Cu2ZrP2 [P-3m1] (-1.2% uniaxial strain along [0001]) was studied in PBEsol, where its a-axis length equals 3.784 angstrom, its c lattice constant equals 6.011 angstrom, its calculated density equals 6.243 g/cm^3, its average nearest-neighbor distance equals 2.349 angstrom, its shortest Cu–X distance (X in the first shell) equals 2.270 angstrom and its maximum distance from Cu to its first-shell neighbors equals 2.353 angstrom.
Within PBE+D3(BJ), WMo$_{3}$Se$_{8}$ [P$\bar{6}$m2, no. 187] is found to have an a-axis length of 3.278 angstrom, a c lattice constant of 25.49 angstrom, a calculated density of 7.726 g/cm^3, an average nearest-neighbor distance of 2.528 angstrom, a shortest W–X distance (X in the first shell) of 2.534 angstrom and a maximum distance from W to its first-shell neighbors of 2.534 angstrom.
Within PBEsol, IrNi2RuSi4 [Pm] (at 6 GPa) is found to have an a-axis length of 5.455 angstrom, a b of 2.953 angstrom, a c lattice constant of 6.172 angstrom, a calculated density of 8.736 g/cm^3, an average nearest-neighbor distance of 2.326 angstrom and an avg. NN distance at the Ir site (6 neighbors) of 2.425 angstrom.
Within PBE+D3(BJ), TaMoS$_{2}$Se$_{2}$ [P3m1, no. 156] (+3% biaxial strain in the (0001) plane) is found to have an a-axis length of 3.385 angstrom, a c lattice constant of 24.50 angstrom, a calculated density of 6.816 g/cm^3, an average nearest-neighbor distance of 2.512 angstrom, a shortest S–X distance (X in the first shell) of 2.448 angstrom and a maximum distance from S to its first-shell neighbors of 2.470 angstrom.
Within PBE, Si8C7Ge [Pm] (+0.5% biaxial strain in the (001) plane) is found to have an a-axis length of 5.602 angstrom, a b of 3.169 angstrom, a c lattice constant of 10.58 angstrom, a calculated density of 3.372 g/cm^3, an average nearest-neighbor distance of 1.931 angstrom and a shortest Ge–X distance (X in the first shell) of 2.216 angstrom.
Ba$_{2}$SO [P4/mmm, no. 123] was studied in r2SCAN, where its a-axis length equals 4.291 angstrom, its c lattice constant equals 6.074 angstrom, its calculated density equals 4.792 g/cm^3 and its average nearest-neighbor distance equals 3.034 angstrom.
Within PBE+D3(BJ), Mo$_{2}$S$_{3}$Se [P3m1, no. 156] is found to have an a-axis length of 3.179 angstrom, a c lattice constant of 12.23 angstrom, a calculated density of 5.693 g/cm^3, an average nearest-neighbor distance of 2.421 angstrom, a shortest Mo–X distance (X in the first shell) of 2.396 angstrom and a maximum distance from Mo to its first-shell neighbors of 2.518 angstrom.
Within PBE, Pb$_{2}$HfZrO$_{6}$ [P4/mmm, no. 123] (at 5 GPa) is found to have an a-axis length of 4.129 angstrom, a c lattice constant of 8.261 angstrom, a calculated density of 9.197 g/cm^3, an average nearest-neighbor distance of 2.231 angstrom and an avg. NN distance at the Zr site (6 neighbors) of 2.069 angstrom.
Ag$_{2}$ZnFeF$_{7}$ [Ima2, no. 46] was studied in PBE+U, where its a-axis length equals 10.62 angstrom, its b equals 7.886 angstrom and its c lattice constant equals 7.448 angstrom.
InAlO3 [P63/mmc] (at 6 GPa) was studied in PBE, where its a-axis length equals 3.252 angstrom, its c lattice constant equals 11.91 angstrom, its calculated density equals 5.778 g/cm^3 and its average nearest-neighbor distance equals 1.938 angstrom.
Sm$_{11}$Fe$_{4}$In$_{9}$ [Cmmm, no. 65] was studied in PBE, where its a-axis length equals 14.67 angstrom, its b equals 21.91 angstrom and its c lattice constant equals 3.784 angstrom.
RuNbO$_{4}$ [Cmmm, no. 65] was studied in PBEsol, where its a-axis length equals 6.497 angstrom, its b equals 6.598 angstrom, its c lattice constant equals 3.092 angstrom, its calculated density equals 6.464 g/cm^3, its average nearest-neighbor distance equals 1.997 angstrom and its shortest Nb–X distance (X in the first shell) equals 1.994 angstrom.
Pd$_{2}$Ni$_{2}$GeSi$_{3}$ [Pm, no. 6] (+3% biaxial strain in the (001) plane) was studied in PBEsol, where its a-axis length equals 5.566 angstrom, its b equals 3.530 angstrom, its c lattice constant equals 5.686 angstrom, its calculated density equals 7.240 g/cm^3, its average nearest-neighbor distance equals 2.363 angstrom and its shortest Ni–X distance (X in the first shell) equals 2.362 angstrom.
Cs$_{2}$BaZrS$_{4}$ [P$\bar{3}$m1, no. 164] was studied in PBE, where its a-axis length equals 4.124 angstrom, its c lattice constant equals 17.06 angstrom, its calculated density equals 4.114 g/cm^3, its average nearest-neighbor distance equals 2.999 angstrom, its shortest Zr–X distance (X in the first shell) equals 2.705 angstrom and its maximum distance from Zr to its first-shell neighbors equals 2.705 angstrom.
Mn$_{2}$CoAgSb$_{2}$ [R3m, no. 160] (-3% uniaxial strain along [11-20]) was studied in PBE, where its a-axis length equals 4.307 angstrom, its c lattice constant equals 21.80 angstrom, its calculated density equals 7.570 g/cm^3, its average nearest-neighbor distance equals 2.528 angstrom, its shortest Ag–X distance (X in the first shell) equals 2.694 angstrom and its maximum distance from Ag to its first-shell neighbors equals 2.871 angstrom.
Si$_{7}$C$_{3}$Ge$_{4}$ [R3m, no. 160] (-1% biaxial strain in the (0001) plane) was studied in PBE, where its a-axis length equals 3.530 angstrom, its c lattice constant equals 63.22 angstrom, its calculated density equals 3.820 g/cm^3, its average nearest-neighbor distance equals 2.109 angstrom, its shortest Ge–X distance (X in the first shell) equals 2.289 angstrom and its maximum distance from Ge to its first-shell neighbors equals 2.402 angstrom.